DFT (PBEsol) gives wurtzite AlN with In on 16.7% of the cation sites ((0001) film at -3% biaxial strain, one quasi-random Al40In8N48 cell, single domain) (remark: not checked against measurements) an elastic stiffness C11 of 386 GPa, an elastic stiffness C12 of 169 GPa, an elastic stiffness C13 of 112 GPa, an elastic stiffness C33 of 412 GPa and an elastic stiffness C44 of 84 GPa. DFT (r2SCAN) predicts that wurtzite Al0.67Sc0.33N with Si on 8.33% of the cation sites and C on 8.33% of the anion sites (zero external stress, random alloy modelled by one Al28Sc16Si4C4N44 SQS, no domain walls) (remark: not checked against measurements) has an elastic stiffness C11 of 314 GPa, an elastic stiffness C12 of 152 GPa, an elastic stiffness C13 of 129 GPa, an elastic stiffness C33 of 214 GPa and an elastic stiffness C44 of 107 GPa.